Simulation summary

At the DFT-PBEsol level, a titanium substitutional on tungsten (Ti<sub>W</sub>) in AlCo<sub>2</sub>W (P4/mmm, no. 123) (1 in 8) shows a D(E) averaged from about 0.4 eV below to about 0.4 eV above E<sub>F</sub> of 0.577 states/eV per atom. According to HSEsol, a neutral copper vacancy (V<sub>Cu</sub>) (site 3 of 3) in Ag<sub>2</sub>CaCu<sub>9</sub> (C2/m, no. 12) (36-atom cell) has a D(E) averaged from about 0.4 eV below to about 0.4 eV above E<sub>F</sub> of 0.259 states/eV per atom. At the DFT-PBEsol level, Mg<sub>2</sub>Sr<sub>3</sub> (P4/mbm, no. 127) shows a D(E) averaged from about 0.4 eV below to about 0.4 eV above E<sub>F</sub> of 1.054 states/eV per atom. At the DFT-r2SCAN level, Rh<sub>3</sub>Ta (P6<sub>3</sub>/mmc, no. 194) shows a D(E) averaged from about 0.4 eV below to about 0.4 eV above E<sub>F</sub> of 0.694 states/eV per atom. At the HISS level, Al<sub>2</sub>Hf<sub>3</sub> (P4<sub>2</sub>/mnm, no. 136) shows a D(E) averaged from about 0.4 eV below to about 0.4 eV above E<sub>F</sub> of 0.610 states/eV per atom. According to rVV10, a neutral vanadium vacancy (Vac<sub>V</sub>) in HfS<sub>6</sub>VZr (R3, no. 146) (36-atom cell) has a D(E) averaged from about 0.4 eV below to about 0.4 eV above E<sub>F</sub> of 0.393 states/eV per atom, a total spin magnetic moment of the cell of 0.000 Bohr magnetons and a maximum local spin moment of 0.000 Bohr magnetons. At the rev-vdW-DF2 level, a zinc substitutional on ruthenium (Zn<sub>Ru</sub>) in BRu (P-6m2, no. 187) (25% Zn) shows a D(E) averaged from about 0.4 eV below to about 0.4 eV above E<sub>F</sub> of 0.274 states/eV per atom. At the DFT-r2SCAN level, Al<sub>3</sub>Ti<sub>2</sub>W (Amm2, no. 38) shows a D(E) averaged from about 0.4 eV below to about 0.4 eV above E<sub>F</sub> of 0.659 states/eV per atom. At the DFT-PBEsol level, a neutral silver vacancy (V<sub>Ag</sub>) (site 1 of 3) in Ag<sub>6</sub>SnZn<sub>6</sub> (C2/m, no. 12) (26-atom cell) shows a D(E) averaged from about 0.4 eV below to about 0.4 eV above E<sub>F</sub> of 0.290 states/eV per atom. According to DFT-PBEsol, a sodium substitutional on iron (Na<sub>Fe</sub>) in tetragonal FeSi<sub>2</sub> (12.5% Na) has a D(E) averaged from about 0.4 eV below to about 0.4 eV above E<sub>F</sub> of 0.422 states/eV per atom, a degree of spin polarisation around E<sub>F</sub> of 4.98 %, a total spin magnetic moment of the cell of 0.540 Bohr magnetons and a maximum local spin moment of 0.109 Bohr magnetons. At the DFT-r2SCAN level, HfN<sub>4</sub>Nb<sub>2</sub>Zr (P-6m2, no. 187) shows a D(E) averaged from about 0.4 eV below to about 0.4 eV above E<sub>F</sub> of 0.363 states/eV per atom. According to rVV10, Ta substituting for Hf (site 3 of 4) in Hf4SSe3Te4 (Pm) (1 in 8) has a D(E) averaged from about 0.4 eV below to about 0.4 eV above E<sub>F</sub> of 0.304 states/eV per atom. At the r2SCAN+rVV10 level, HfTaCr (Imma) shows a D(E) averaged from about 0.4 eV below to about 0.4 eV above E<sub>F</sub> of 0.952 states/eV per atom. According to DFT (LDA), PdAg5 (Cmmm) has a D(E) averaged from about 0.4 eV below to about 0.4 eV above E<sub>F</sub> of 0.279 states/eV per atom. According to DFT-PBEsol, C<sub>5</sub>Cr<sub>2</sub>Hf<sub>2</sub>Nb (R3m, no. 160) has a D(E) averaged from about 0.4 eV below to about 0.4 eV above E<sub>F</sub> of 0.440 states/eV per atom, a degree of spin polarisation around E<sub>F</sub> of 25.59 % and a maximum local spin moment of 1.228 Bohr magnetons. According to DFT-PBEsol, As<sub>2</sub>MnNiSr (I-4m2, no. 119) has a D(E) averaged from about 0.4 eV below to about 0.4 eV above E<sub>F</sub> of 0.700 states/eV per atom, a degree of spin polarisation around E<sub>F</sub> of 14.07 % and a maximum local spin moment of 2.824 Bohr magnetons. At the SOGGA11 level, neutral aluminum on the iron site (Al<sub>Fe</sub>) (14-fold site) in Al<sub>5</sub>Fe<sub>10</sub>Ga (C2, no. 5) (32-atom cell) shows a D(E) averaged from about 0.4 eV below to about 0.4 eV above E<sub>F</sub> of 0.896 states/eV per atom, a degree of spin polarisation around E<sub>F</sub> of -28.27 %, a total spin magnetic moment of the cell of 32.44 Bohr magnetons and a maximum local spin moment of 2.236 Bohr magnetons. According to r2SCAN+SOC, a molybdenum substitutional on tungsten (Mo<sub>W</sub>) in Si<sub>10</sub>TaV<sub>2</sub>W<sub>2</sub> (I4/mmm, no. 139) (25% Mo) has a D(E) averaged from about 0.4 eV below to about 0.4 eV above E<sub>F</sub> of 0.273 states/eV per atom. At the SCAN level, Co<sub>2</sub>NiS<sub>4</sub> (I4<sub>1</sub>/amd, no. 141) shows a D(E) averaged from about 0.4 eV below to about 0.4 eV above E<sub>F</sub> of 0.531 states/eV per atom. At the HSE12s level, a platinum substitutional on nickel (Pt<sub>Ni</sub>) (8-fold site) in Ni<sub>4</sub>Ti<sub>3</sub> (R-3, no. 148) (1 in 16) shows a D(E) averaged from about 0.4 eV below to about 0.4 eV above E<sub>F</sub> of 0.528 states/eV per atom. At the HISS level, In6Ga (C2/m) shows a D(E) averaged from about 0.4 eV below to about 0.4 eV above E<sub>F</sub> of 0.332 states/eV per atom. According to SCAN+rVV10, W substituting for Ti (site 2 of 2) in Ta5Ti3C8 (C222) (1 in 6) has a D(E) averaged from about 0.4 eV below to about 0.4 eV above E<sub>F</sub> of 0.299 states/eV per atom. At the DFT-r2SCAN level, CuMg<sub>4</sub>O<sub>5</sub> (I4/m, no. 87) shows a D(E) averaged from about 0.4 eV below to about 0.4 eV above E<sub>F</sub> of 0.178 states/eV per atom, a degree of spin polarisation around E<sub>F</sub> of -95.74 % and a maximum local spin moment of 0.633 Bohr magnetons. At the vdW-DF-cx level, Ba<sub>2</sub>PdPt<sub>3</sub>Zn<sub>4</sub> (P-4m2, no. 115) shows a D(E) averaged from about 0.4 eV below to about 0.4 eV above E<sub>F</sub> of 0.344 states/eV per atom.